Computed values

compound & system & theory & remark & result \\
\hline
hydrogen adatom on the (321) face of molybdenum with a pre-existing C5H5 adlayer of 2.4 rings per nm² & lateral cell area: 1.67 nm² & rev-vdW-DF2 & the layer has a lower arrangement that the search missed & shortest adsorbate-to-substrate H–Mo bond distance 1.94 Å \\
SiHCl3 adsorbed on Si-terminated Mo3Si(110) precovered with 3.0 CO per nm² & 1.35 nm² cell & rev-vdW-DF2 & - & shortest adsorbate-to-substrate H–Mo bond distance 2.04 Å; longest Cl–Si bond in the adsorbed species 2.04 Å; Si–H bond length in the adsorbate 1.50 Å \\